First-principles data

Q: What does LAK on r2SCAN geometries give for an O atom (bonded to 3 In and 1 Ga; 2.61 Å from the defect) at interstitial H (charge +1; as a hydroxyl; nearest metals Ga at 2.4 Å, Zn at 2.6 Å, Ga at 2.6 Å, In at 2.7 Å and In at 2.7 Å) in amorphous InGaZnO4 (cooled at 270 K/ps) (remark: such values missed their lab check; a learned potential made the glass)?
A: The C_Q(¹⁷O) is -2.37 MHz.